Compound; Case; Theory; Remark; Stable charge with the Fermi level at the VBM of amorphous Si3N4 [e]; Stable charge with the Fermi level at the CBM of amorphous Si3N4 [e]
Si dangling bond (backed by three N) near the interface of SiO2 on Si3N4; 6.8 Å deep in a-Si₃N₄, measured from interface 1; TASK; "one site in one model; shallow levels aren't counted; a lower state of another sort isn't counted"; 1; -1